Co1 Fe1 Ni1 Pt1(110) slab (Pmm2), 6.3-Å-thick slab; EAM (force field); surface energy per unit area: 2.22 J m⁻²
ScZnInO4 (R3m), (11-20) surface, 6.8 Å film; GGA-PBEsol; surface energy per unit area: 1.10 J m⁻²
Al4 Cu1(001) slab (I4/m), 7.9-Å-thick slab; EAM (force field); surface energy per unit area: 1.08 J m⁻²
wurtzite zinc(II) sulfide(101̄0) slab (P6₃mc), 6.7-Å-thick slab; PET-OMAD-S (machine-learned potential); surface energy per unit area: 0.45 J m⁻²